With PBEsol, we obtain for Ru2WGa [Fm-3m] a total magnetic moment per atom of 0.00 μB per atom.